With hybrid DFT (HSE06), we obtain for AgMgAs (space group P4/nmm) (in the MgAgSb lattice) a lowest zone-center optical phonon frequency (negative if imaginary) of -62.48 cm⁻¹.
With rVV10, we obtain for Pt₂Sn₃S₈Se₂ (space group P3m1) (uniaxially strained by -1.5% along [112̄0], zero transverse strain) a lowest zone-center optical phonon frequency (negative if imaginary) of 15.74 cm⁻¹.
Calculations on Ir₂VTaO₈ (space group Immm) with PET-OMat-S (machine-learned potential) yield a lowest zone-center optical phonon frequency (negative if imaginary) of 107.8 cm⁻¹.
With vdW-DF2, we obtain for PdPtZrY (space group F4̄3m) a lowest zone-center optical phonon frequency (negative if imaginary) of 51.80 cm⁻¹.